Computed values

formula; space group; theory; distance to the next valence band [eV]
triclinic C11H13NO3S; P-1; r2SCAN+rVV10; 0.01